Computed values

With r²SCAN+D3(BJ), we obtain for HfZrSnS6 [R3] (at a pressure of 1 GPa) (remark: without LO-TO splitting) a highest optical phonon frequency at Γ of 338 cm^-1.
Calculations on InGa5As3Sb3 [P3m1] (biaxial ε∥ = +1.6%, (0001) plane) with r2SCAN yield an E_strained − E_unstrained of 5.364 meV/atom and a mean in-plane stress σ∥ (positive = tensile) of 1.945 GPa.
Calculations on HfTiZrSn [P4mm] with SOGGA yield a volume of 20.0 Å³/atom.
With PBE0, we obtain for NaAg3Br3I [P4/mmm] (remark: doubtful: the cell and its end members may not have kept one structure) a mixing enthalpy with respect to Pm-3m Na4Br3I and Pm-3m Ag4Br3I of 7.290 meV/atom.
Calculations on ScBiS2 [C2/c] (uniaxial [010] strain of -2.4%) with r2SCAN (remark: without LO-TO splitting) yield a highest optical phonon frequency at Γ of 361 cm^-1.
With vdW-DF3-opt1, we obtain for Cs3RbCu2As2 [Pm] a CBM effective mass of 0.39 mₑ.
Calculations on Y4Sn2N [I4/mmm] with r2SCAN yield a N(E) within ~0.2 eV of EF of 0.800 states/eV per atom.
Calculations on Sn3NO4F3 [R3] (at a pressure of 5 GPa) with HSE06 (remark: doubtful: two programs disagree under PBEsol) yield a ΔV/V of -20.36 %.
Calculations on BaVNiP2 [I-4m2] with optB88-vdW yield a magnetic moment of 0.19 μB/atom.
Calculations on Pt3Rh [Pm-3m] (at the lattice parameters of Mn3Rh) with r2SCAN yield a lowest q = 0 optical phonon frequency ν_opt (minus sign if imaginary) of 225.0 cm^-1.
Calculations on rhombohedral germanium monotelluride with mTASK yield a calculated Eg^dir of 0.977 eV.
Calculations on Na2HgSiSeTe3 [Cm] with PBEsol yield a volume of 29.9 Å³/atom.
Calculations on MgHg2Te3 [P3m1] with GAM yield an enthalpy of formation of -0.18 eV atom⁻¹.
Calculations on Pd9InSb2 [P-3m1] with r²SCAN+rVV10 yield a N(E) within ~0.4 eV of EF of 0.361 states/eV per atom.
With PET-OMAD-S (machine-learned potential), we obtain for Ag2Ga2GeO6 [C2/m] (at a pressure of 3 GPa) a volume of 12.3 Å³/atom.
Calculations on MgAg2Al2 [C2/m] (biaxial ε∥ = +2.4%, (001) plane) with r2SCAN (remark: doubtful) yield an E_strained − E_unstrained of 6.232 meV/atom.